Calculated properties

monoclinic HfO₂, defect pair of La on the Hf site and Sc on the Hf site (La_Hf–Sc_Hf)
functional: r²SCAN
metastable double acceptor level (-1/-2) above Ev: 0.65 eV

monoclinic ZrO₂, defect pair of Mg on the Zr site and N on the O site (Mg_Zr–N_O)
functional: HSE
remark: Mg_Zr–N_O(+5) has rearranged away from the named sites; Mg_Zr–N_O(+5) may not be converged
metastable transition level (+5/+4) above Ev: 1.83 eV
metastable transition level (+5/+4) below Ec: 3.38 eV

θ-Al₂O₃ in C2/m, defect pair of F on the O site and F on the O site (F_O–F_O)
functional: r²SCAN
metastable double donor level (+2/+1) above Ev: 4.88 eV
metastable donor level (+1/0) above Ev: 4.11 eV

HfZrO₄ in Pc, defect pair of Y on the Hf site and a missing O atom (Y_Hf–v_O), ordered alloy
functional: r²SCAN
metastable double acceptor level (-1/-2) above Ev: 4.51 eV
metastable triple acceptor level (-2/-3) above Ev: 4.43 eV